Simulation summary

Task: estimate the r2SCAN+rVV10 result for the band of the antisymmetric N-C stretch of CH3 bonded to N (mixed with the rock of CH3 bonded to N; the 3rd highest in wavenumber of 3 such; 2 modes per cell) at the reacting site after the step Hf(NMe2)4 → Hf(NMe2)3* + NMe2* on clean AlN(10-10) slab (0.9 nm² cell) (remark: the product may have lower forms).
Answer: harmonic wavenumber of the band's lowest mode 1045 cm-1 and harmonic wavenumber of the band's highest mode 1064 cm-1

Task: estimate the rev-vdW-DF2 result for the surface step MoO$_2$I$_2$* + Al* → MoO$_2$I* + AlI* on the (111) face of molybdenum (remark: the barrier may be far too high, as the path may not begin at the reactant's lowest pose).
Answer: Mo-I distance in the transition state (breaking bond) 4.19 Å, I-Al distance in the transition state (forming bond) 2.88 Å, magnitude of the transition state's imaginary frequency (rigid slab) 28 cm-1, net Bader charge on the adsorbate in the transition state -1.42 e and zero-point correction to the forward barrier -0.02 eV

Task: estimate the DFT (r2SCAN) result for a nearest-neighbor $\mathrm{Vac_{O}}$–$\mathrm{C_{O}}$ pair in β-gallium(III) oxide (C2/m, no. 12) (on the O site with 3 Ga neighbours at a mean 1.91 Å and the O site with 4 Ga neighbours at a mean 2.01 Å, net spin 1 μB at charge -1 and 0 μB at charge -2, in a metastable form at charge -2) (remark: one charge is never the lowest (negative U); the host also self-traps holes; such values missed their lab check).
Answer: emission width at 0 K (hole capture at charge -2) 0.46 eV

Q: What does HSE06 on r2SCAN+rVV10 geometries give for polar orthorhombic (Pca21) HfO2 with La on 12.5% of the cation sites and compensating vacancies on 3.12% of the O sites, with the dopants filling adjacent cation planes in turn, normal to the polar phase's c axis (stress-free, Hf28La4O62 cell, lowest unconstrained path found for polarization reversal in 32 formula units) (remark: not checked against measurements; the polar phase is strongly distorted)?
A: The switching barrier is 92.3 meV per formula unit.

Q: What does RPBE//rev-vdW-DF2 give for adsorbed SiH$_3$SiH$_2$SiH$_2$ on CoSi(100) (mixed Co/Si termination, 13.7 Si/nm² preadsorbed) (1.17 nm² cell) (remark: the same calculation in rev-vdW-DF2 missed its lab check on clean surfaces)?
A: The formation energy (against SiH4(g) and H2(g)) is -0.26 eV.

Q: What does LAK on r2SCAN geometries give for a Zn atom (bonded to 4 O; 3.72 Å from the defect) at interstitial H (charge -1; as H on metal; nearest metals In at 1.8 Å, In at 2.3 Å, In at 2.5 Å, In at 3.1 Å and In at 3.1 Å) in a-InZnO (In:Zn = 5:1) (remark: such values missed their lab check; a learned potential made the glass; usually not the lowest form at this charge; includes a lasting rearrangement of the glass)?
A: The quadrupole coupling C_Q of ⁶⁷Zn is 18.5 MHz.

Task: estimate the PBEsol on HSE06 geometries result for Mg on B's site next to N on B's site in h-BN (P63/mmc) (at the measured lattice, charge 0, spin 1/2, about C1 symmetry, nucleus: N with 3 B at 1.43 to 1.44 Å, 2.87 Å from the atom with the most spin).
Answer: isotropic ¹⁴N hyperfine coupling a 0.39 MHz, axial ¹⁴N hyperfine coupling b (A∥ = a + 2b) 1.92 MHz, quadrupole coupling eQVzz/h of ¹⁴N -0.38 MHz and net spin on the atom (in its Voronoi cell) 0.036 electrons

Task: estimate the B3LYP-D4/C-PCM with no outer waters result for [Zr(C$_7$H$_5$O$_2$)(OH)$_3$(H$_2$O)$_2$](aq) (distorted octahedral, singlet, ligand bound by 1 carboxyl O; ligand, in any protonation state: benzoate).
Answer: bond length from Zr to the ligand's carboxyl O 2.162 Å, shortest bond length from Zr to hydroxide 1.989 Å, longest bond length from Zr to hydroxide 2.005 Å, shortest bond length from Zr to water 2.300 Å and longest bond length from Zr to water 2.371 Å

Q: What does r2SCAN+rVV10 with HSE06 band edges give for $\mathrm{Fe_{Ga}}$ in ordered Ga$_{0.5}$Al$_{0.5}$Sb (P-4m2, no. 115) (an ordered alloy, in the growth that favours it most, with chemical potentials relative to the elements of -0.1 eV for Fe and -0.41 eV for Ga) (remark: the defect may not keep this charge in a larger cell; not checked against measurements)?
A: The formation energy with Fermi level at valence band top (charge +1) is 2.09 eV.

Q: What does DFT (r2SCAN) give for an In atom (neighbours O at 2.08, 2.10, 2.18, 2.25, 2.30 and 2.55 Å; nearest metal Ga at 3.11 Å; 2.35 Å from the defect) at an O vacancy with one H 2.4 Å away (charge 0; as H on metal; the missing O was bonded to 1 In and 2 Ga; the metals nearest to the vacant site are In at 1.8 Å, In at 2.4 Å, Ga at 2.6 Å, Zn at 3.0 Å and Ga at 3.5 Å) in a-InGaZnO (In:Ga:Zn = 2:1:1) (remark: a learned potential made the glass; this form is never the stable one in HSE06)?
A: The net s spin on the atom (in its PAW sphere) is 0.000 electrons, the net p spin on the atom (in its PAW sphere) is 0.002 electrons and the net d spin on the atom (in its PAW sphere) is 0.005 electrons.

Task: estimate the LAK on r2SCAN geometries result for an O atom (bonded to 1 In and 3 Zn; 3.61 Å from the defect) at an O vacancy holding two H (charge 0; as two H on metals; the missing O was bonded to 2 Ga and 1 Zn; nearest metals Ga at 1.7 Å, Zn at 2.6 Å, Ga at 2.6 Å, Ga at 3.1 Å and Ga at 3.1 Å) in a-InGaZnO (In:Ga:Zn = 1:2:1) (remark: such values missed their lab check; a learned potential made the glass; includes a lasting rearrangement of the glass).
Answer: quadrupole coupling C_Q of ¹⁷O -2.12 MHz

Q: What does PBEsol on r2SCAN geometries give for the recoil ejection of HfCl from the surface of rearranged form of bare monoclinic HfO2(001), then modified (O replaced by 2 Cl: 2.8 per nm²) (kick along the outward normal to the group HfCl as a whole with ligands that it shared with its neighbours, which has 4 Hf-O, 1 Hf-Cl and 1 Cl-Hf bonds to the surface and whose Hf lies 3.39 Å below the highest atom, 1.06 nm² cell at 0 K) (remark: not checked against measurements)?
A: The frozen-atom removal energy (to take neutral HfCl far away with every atom frozen) is 20.68 eV.

Task: estimate the rev-vdW-DF2//r2SCAN+rVV10 result for the reaction Mn(C2H5)* + Cl* → Mn vacancy + MnCl(C2H5)(g) at a top Mn atom (originally bonded to 5 Cl) on MnCl$_2$(10-14) surface (1.58 nm² cell) (remark: not checked against measurements).
Answer: desorption energy of the etch product 1.84 eV

Task: estimate the rev-vdW-DF2 result for the reaction CH2C(O)CHC(O)O* + O* → CHC(O)CHC(O)O* + OH* on Pt(111) (remark: not checked against measurements).
Answer: reaction energy (each species adsorbed separately) 0.34 eV

Task: estimate the DFT (r2SCAN) result for interstitial Zn near the a-SiO$_2$/a-InGaZnO$_4$ interface in structure model 2 (0.7 Å into the amorphous SiO2 from interface 1, bonded to 4 O at charge +2, bonded to 4 O at charge 0) (remark: one site in one model; shallow levels aren't counted; includes a wider rearrangement of the stack).
Answer: stable charge with the Fermi level at the VBM of amorphous InGaZnO4 2 e and stable charge with the Fermi level at the CBM of amorphous InGaZnO4 0.00 e

Task: estimate the r2SCAN+rVV10 result for O$_2$ on pristine cubic (zinc-blende) ZnS(110) (coverage 0.82 per nm², intact).
Answer: shortest bond from adsorbate O to surface Zn 2.56 Å and largest change in O-O bond length on adsorption 0.001 Å

Task: estimate the r2SCAN+rVV10 result for the band of the Si-Br stretch of Br bonded to Si (mixed with the motion of the slab's own bonds; one mode per cell) at the reacting site before the step Br* + H* → HBr(g) (at the two atoms of one dimer (Si-Br and Si-H)) on otherwise uncovered (001) face of silicon in its 2×1 reconstruction (2.4 nm² cell) (remark: not checked against measurements).
Answer: infrared intensity (per cell, field normal to the surface) 16 km/mol

Q: What does rev-vdW-DF2 give for the reaction Al(iPr-amd)(CH3)2* → Al(CH3)2* + iPr-amd* on Al/Cu-terminated η2-CuAl(001) (axes b < c < a) (iPr-amd: N,N'-diisopropylacetamidinate) (remark: this method puts whole depositions too far uphill)?
A: The reaction energy (each species adsorbed separately) is -0.44 eV.

Task: estimate the r2SCAN + T-matrix and Boltzmann transport result for K on Zn's site in wurtzite ZnO (P63mc) (charge -1, no free-carrier scattering, 1e20 defects/cm³, 300 K, relaxation-time approximation) (remark: this method missed its lab check on dopants that give free carriers; the defect's scattering is probably a little low).
Answer: phonon frequency (below which 50% of the heat is carried) 2.2 THz and phonon mean free path (below which 50% of the heat is carried) 63 nm

Task: estimate the r2SCAN+rVV10 result for a wurtzite-phase Zn$_{0.67}$Mg$_{0.33}$O (0001) layer between two grounded Mo-terminated MoN (0001) contacts (8 cation planes thick, ordered alloy with zigzag chains of the rarer cation, NiAs-type MoN strained to fit the film, single domain, at the interface that the polarization points away from) (remark: not checked against measurements; an interface reacted).
Answer: areal density of contacts from the film's Mg to the electrode's Mo 11.0 per nm², shortest length of contacts from the film's Mg to the electrode's Mo 3.00 Å and mean length of contacts from the film's Mg to the electrode's Mo 3.07 Å

Task: estimate the PBE0-D3(BJ)//ωB97X-D3(BJ) result for the gas-phase dissociation P(NH2)(NHtBu)2 → P(NH2)(NHtBu) + NHtBu (remark: not checked against measurements).
Answer: bond dissociation energy at 0 K 3.09 eV

Q: What does TASK give for interstitial hydrogen close to the interface between Al$_2$O$_3$ and In$_{0.5}$Ga$_{0.5}$As(110) (0.3 Å into the amorphous Al2O3 from interface 2, the lower (110) face of In0.5Ga0.5As against Al2O3, bonded to 1 As at charge +1, bonded to 1 As at charge -1) (remark: one site in one model; the same calculation in HSE06 missed its lab check)?
A: The transition level above valence band of In0.5Ga0.5As (+1/0) is 0.39 eV.

Task: estimate the TASK on r2SCAN geometries result for rutile GeO$_2$ (P42/mnm) containing 7.5×10²⁰ cm⁻³ substitutional Ti on Ge sites (2.08% site fraction) (periodic array of neutral dopants, at the undoped r2SCAN lattice, no spin-orbit coupling) (remark: not checked against measurements).
Answer: mean energy of the lowest Ti d level in the conduction band (above the valence band edge) 3.73 eV, bottom of the lowest Ti d level in the conduction band (above the valence band edge) 3.64 eV, top of the lowest Ti d level in the conduction band (above the valence band edge) 3.81 eV, filling of the lowest Ti d level in the conduction band 0.0 % and share on Ti of the lowest Ti d level in the conduction band 86 %

Task: estimate the r2SCAN on HSE06 geometries result for Pd on Si's site in beta-Si3N4 (P63/m) (charge -3, spin 1/2, about C1 symmetry, nucleus: N with 3 Si at 1.72 to 1.80 Å, 3.03 Å from the atom with the most spin).
Answer: quadrupole coupling eQVzz/h of ¹⁴N -2.15 MHz and net spin on the atom (in its Voronoi cell) 0.008 electrons